According to DFT-r2SCAN, monoclinic Cd2Sn2P3Sb [C2, no. 5] (remark: without LO-TO splitting) has a highest phonon wavenumber at q = 0 (without LO–TO splitting) of 328 cm^-1.
According to DFT-HSE06, tetragonal Ir3Zn [P4/mmm, no. 123] (remark: without LO-TO splitting) has a highest phonon wavenumber at q = 0 (without LO–TO splitting) of 212 cm^-1.
According to DFT-PBEsol, tetragonal PdNiSi [P42/mmc, no. 131] (remark: without LO-TO splitting) has a highest phonon wavenumber at q = 0 (without LO–TO splitting) of 409 cm^-1.
According to DFT (LDA), rhombohedral potassium iodate (remark: without LO-TO splitting) has a highest phonon wavenumber at q = 0 (without LO–TO splitting) of 587 cm^-1.
According to DFT-r2SCAN, cubic AlAgCu4 [F-43m, no. 216] (remark: without LO-TO splitting) has a highest phonon wavenumber at q = 0 (without LO–TO splitting) of 354 cm^-1.
At the PET-OMat-S (machine-learned potential) level, rhombohedral CsReCl6 [R-3, no. 148] (remark: without LO-TO splitting) shows a highest phonon wavenumber at q = 0 (without LO–TO splitting) of 360 cm^-1.
According to DFT-PBEsol, monoclinic PbHg3TeSe3 [Cm, no. 8] (at the lattice parameters of CdHg3TeSe3) (remark: without LO-TO splitting) has a highest phonon wavenumber at q = 0 (without LO–TO splitting) of 183 cm^-1.
According to PET-OMat-S (machine-learned potential), rhombohedral ordered CaSe0.25Te0.75 [R3m, no. 160] (remark: without LO-TO splitting) has a highest phonon wavenumber at q = 0 (without LO–TO splitting) of 226 cm^-1.